Computed values

| compound | space group | system | method | remark | result |
|---|---|---|---|---|---|
| TaTi3C4 | Cmmm | neutral Ti vacancy (site 1 of 2), 32-atom cell | DFT-PBEsol | - | electronic density of states near the Fermi level (within about 0.4 eV) 0.269 states/eV per atom |
| UBi2 | P4/nmm | (100) surface, 11.0 Å film | DFT (LDA) | not the ground state | magnetic moment per atom 0.6 Bohr magnetons per atom |
| (112̄0)-oriented δ-Pd₂Al₃ surface | - | 4.2 Å thin film | DFT-r2SCAN | - | computed bandgap 0.0 eV |
| LaPd₆Si₄ | P6̄m2, #187 | Ga substitutional on Si (9-fold site), 1 out of 12 | r²SCAN+rVV10 | - | substitutional energy -0.1 eV |
| (100)-oriented Cs₂GeI₄ surface | I4/mmm, #139 | 8.7 Å thin film | DFT-HSE06 | - | average nearest-neighbor distance ⟨dNN⟩ 3.228 Å; film thickness t from the outermost nuclear positions 6.348 Å; minimum atomic pair distance r_min 2.818 Å |
| GaAl7P7As | Cm | neutral H interstitial, 32-atom cell, from the pure elements | vdW-DF3-opt1 | doubtful: it includes the strain energy of another functional's geometry | E_form 1.7 eV |
| Ba3Fe2O5Br2 | I213 | - | r²SCAN+rVV10 | not the ground state | maximum local spin moment 3.796 μ_B |
| SrAu₄Sn | F4̄3m, #216 | K substitutional on Sr, 1 out of 4 | MS-B86bl | doubtful | substitutional energy 2.0 eV |
| VSnS₄ | C2/m, #12 | ultrathin sheet, 1L | r²SCAN+D3(BJ) | - | electronic density of states near the Fermi level (within about 0.2 eV) 0.239 states/eV per atom; spin polarization ratio near the Fermi energy 80.65 %; maximum local spin moment 1.147 μ_B |
| Mg3Ga | R-3m | neutral Ga vacancy (site 2 of 2), 32-atom cell, Mg-rich | r²SCAN+SOC | doubtful: it includes the strain energy of another functional's geometry | E_form 1.1 eV |
| (001)-oriented YAuSi surface | Pnma, #62 | 3.9 Å thin film | DFT-r2SCAN | doubtful | electronic density of states near the Fermi level (within about 0.2 eV) 0.514 states/eV per atom |
| (010)-oriented Pd₃Au₄Cu surface | C2/m, #12 | 10.0 Å thin film | HISS | - | vacuum work function 5.2 eV |
| Sc6Zn2Cd3Si | Amm2 | - | DFT-r2SCAN | - | ρ 5.304 g/cc; average nearest-neighbor distance ⟨dNN⟩ 2.892 Å; unit-cell edge length a 6.849 Å; unit cell dimension b 4.805 Å; unit cell dimension c 14.57 Å; average distance from Zn to its 8 nearest neighbors 2.968 Å |
| Si₂CGe | Fmm2, #42 | - | BEEF-vdW | - | electronic density of states near the Fermi level (within about 0.2 eV) 0.039 states/eV per atom |
| ordered Rb₀.₂K₀.₈F | C2/m, #12 | - | DFT-PBEsol | - | G_VRH 17.13 GPa; Hill-averaged Young's modulus 43.59 GPa; ν (Hill average) 0.272; polycrystalline longitudinal sound velocity 4.351 km/s; transverse sound velocity vt of the polycrystalline aggregate 2.435 km/s |
| (100)-oriented Bi₂Te₂Se surface | P2₁/m, #11 | 12.3 Å thin film | DFT-PBEsol | - | E_vac − E_CBM 4.6 eV |